Simulation summary

compound  symmetry  case  theory  remark  result
Si₂TaTi(100) surface  Cmmm  10.5 Å thick  DFT-LDA  -  surface energy per unit area 2.27 J/m^2
ScNi3  Pm-3m  Co substituting for Ni, 16.7% Co  GGA-PBEsol  -  a-axis length 3.654 Å; mean distance between the dopant and its 12 nearest neighbours 2.584 Å; relative change in volume per atom -0.016 %
Ti4Nb3Al9  P4/mmm  neutral Nb vacancy (site 1 of 2), 32-atom cell  r²SCAN  doubtful: the average over energy may be far from the value at the Fermi level itself, and can even change the other way  electronic density of states near the Fermi level (within about 0.4 eV) 0.596 states/eV per atom
ordered RuGe₀.₂₅Si₀.₇₅  R3  neutral Ge-on-Si antisite defect (Ge_Si), 32-atom supercell, referenced to the pure elements  GGA-PBEsol  -  ΔE_f 0.81 eV
ordered Hf₂.₅Zr₀.₅AlN  Cm  -  GGA-PBEsol  -  a-axis length 11.32 Å; b-axis length 3.294 Å; lattice constant c 8.821 Å; theoretical density 10.76 g/cm3; nearest-neighbor distance averaged over all atoms 2.349 Å; conventional unit cell angle β 90.02 deg
BaZn₂  Imma  -  GGA-PBE  -  theoretical electronic band gap 0.00 eV
AlGaP2  P-4m2  neutral Al vacancy, 32-atom cell  GGA-PBEsol  doubtful: the moment doesn't fit the electron count, so bands are partly filled on this k-mesh  net spin magnetic moment per cell 1.889 μ_B; maximum spin magnetic moment on a single atom 0.160 μ_B
FeTi2P2Cl2  Cm  (010) surface, 8.2 Å film  GGA-PBEsol  doubtful  nearest-neighbor distance averaged over all atoms 2.256 Å; film thickness (nucleus to nucleus) 7.825 Å; minimum distance between any two atoms 2.094 Å